{"formula": "short-circuited Mo(110)/Hf0.5Zr0.5O2(001)/Mo(110) capacitor with a polar Pca2_1 film", "case": "8 cation planes thick, ordered alloy, bcc Mo strained to fit the film, abrupt single-domain model, polarization counted from cubic fluorite, with Pt in place of the metal of the electrode's first plane at its top interface, at the bottom electrode", "xc": "PBEsol on r2SCAN+rVV10 geometries", "remark": "the same calculation in r2SCAN+rVV10 missed its lab check; an electrode reconstructed; includes any change in the interface's bonding", "change in electron Schottky barrier height on polarization reversal (P away from minus toward the electrode) [eV]": 0.32}
{"formula": "metal-ferroelectric-metal stack of (111)-oriented Pca2_1 Hf0.5Zr0.5O2 and Pt(111) electrodes at zero bias", "case": "thickness = 10 cation planes, ordered alloy configuration, misfit strain applied to the fcc Pt electrodes, abrupt interfaces and a single domain assumed, polarization w.r.t. nonpolar cubic fluorite", "xc": "LDA on r2SCAN+rVV10 geometries", "remark": "the same calculation in r2SCAN+rVV10 missed its lab check; an electrode reconstructed; includes any change in the interface's bonding", "change in electron Schottky barrier height on polarization reversal (P away from minus toward the electrode) [eV]": 0.03}
{"formula": "wurtzite-phase Zn0.67Mg0.33O (0001) layer between two grounded Hf-terminated HfN (111) contacts", "case": "8-cation-layer film, minority cations ordered in zigzag chains, rocksalt HfN electrodes strained to the film lattice, monodomain", "xc": "PBEsol on r2SCAN+rVV10 geometries", "remark": "the same calculation in r2SCAN+rVV10 missed its lab check; an interface reacted; carriers spilled into the film in r2SCAN+rVV10, so barriers and fields reflect a pinned band edge, not the interface; includes any change in the interface's bonding", "change in electron Schottky barrier height on polarization reversal (P away from minus toward the electrode) [eV]": 0.71}
{"formula": "short-circuited W(110)/Hf0.5Zr0.5O2(001)/W(110) capacitor with a polar Pca2_1 film", "case": "8 cation planes thick, ordered alloy, bcc W strained to fit the film, abrupt single-domain model, polarization counted from cubic fluorite, with Nb in place of all the outermost cations and 1/2 O added for each outermost cation at its top interface, at the top electrode", "xc": "PBEsol with a finer k-mesh on r2SCAN+rVV10 geometries", "remark": "the same calculation in r2SCAN+rVV10 missed its lab check; includes any change in the interface's bonding", "change in electron Schottky barrier height on polarization reversal (P away from minus toward the electrode) [eV]": 0.08}